{"formula": "K₄Co(PO₄)₂", "sg": "C2/m", "xc": "r²SCAN+U", "effective DOS Nv (T = 300 K) [per cm³]": 3.7e+20, "spacing between the uppermost valence band and the next one of like spin [eV]": 0.29, "energy separation between the spin-up and spin-down valence-band maxima [eV]": 0.02}
{"formula": "CsKTi2Br8", "sg": "P-1", "xc": "r²SCAN+U+rVV10", "effective DOS Nv (T = 300 K) [per cm³]": 2.2e+20, "spacing between the uppermost valence band and the next one of like spin [eV]": 0.01, "energy separation between the spin-up and spin-down valence-band maxima [eV]": 1.83}
{"formula": "NiMoO(PO₄)₂", "sg": "Pnma", "xc": "r²SCAN+U", "effective DOS Nv (T = 300 K) [per cm³]": 2.8e+20, "spacing between the uppermost valence band and the next one of like spin [eV]": 0.00, "energy separation between the spin-up and spin-down valence-band maxima [eV]": 0.20}
{"formula": "Ca3Cr2Si4O14", "sg": "C2/c", "xc": "r²SCAN+U", "effective DOS Nv (T = 300 K) [per cm³]": 4e+20, "spacing between the uppermost valence band and the next one of like spin [eV]": 0.19, "energy separation between the spin-up and spin-down valence-band maxima [eV]": 0.17}
{"formula": "C8H14CuN4O8", "sg": "P21/c", "xc": "r²SCAN+rVV10", "effective DOS Nv (T = 300 K) [per cm³]": 9.2e+20, "spacing between the uppermost valence band and the next one of like spin [eV]": 0.00, "energy separation between the spin-up and spin-down valence-band maxima [eV]": 0.30}
{"formula": "K2AgF4", "sg": "P21/c", "xc": "r2SCAN", "effective DOS Nv (T = 300 K) [per cm³]": 1.4e+21, "spacing between the uppermost valence band and the next one of like spin [eV]": 0.00, "energy separation between the spin-up and spin-down valence-band maxima [eV]": 0.44}
{"formula": "PbPuO5", "sg": "C2/c", "xc": "r2SCAN", "effective DOS Nv (T = 300 K) [per cm³]": 1.6e+20, "spacing between the uppermost valence band and the next one of like spin [eV]": 0.00, "energy separation between the spin-up and spin-down valence-band maxima [eV]": 0.03}
{"formula": "Na₂Ag₂USe₄", "sg": "C2/m", "xc": "r2SCAN", "effective DOS Nv (T = 300 K) [per cm³]": 7.8e+19, "spacing between the uppermost valence band and the next one of like spin [eV]": 0.37, "energy separation between the spin-up and spin-down valence-band maxima [eV]": 0.52}